According to DFT (r2SCAN), Ru₄YLaP₄ (P4/mmm) has a pressure coefficient dω/dp of the highest optical phonon of 2.9 cm-1/GPa, a mode Grüneisen parameter γ of the highest optical phonon of 0.92 and an elastic bulk modulus of 131 GPa.

According to DFT (r2SCAN), stannite SnBeCu₂S₄ has a pressure coefficient dω/dp of the highest optical phonon of 12.4 cm-1/GPa, a mode Grüneisen parameter γ of the highest optical phonon of 1.88, a minimum mode Grüneisen parameter for frequencies at or above 50 cm-1 of -0.3 and an elastic bulk modulus of 82 GPa.

At the DFT (r2SCAN) level, AlIrFeZr (F4̄3m) shows a pressure coefficient dω/dp of the highest optical phonon of 2.6 cm-1/GPa, a mode Grüneisen parameter γ of the highest optical phonon of 1.84, a minimum mode Grüneisen parameter for frequencies at or above 50 cm-1 of 1.68 and an elastic bulk modulus of 206 GPa.

According to DFT (r2SCAN), 3R-CaGe₂ (R3̄m) has a pressure coefficient dω/dp of the highest optical phonon of 3.3 cm-1/GPa, a mode Grüneisen parameter γ of the highest optical phonon of 0.80, a minimum mode Grüneisen parameter for frequencies at or above 50 cm-1 of 0.8 and an elastic bulk modulus of 57 GPa.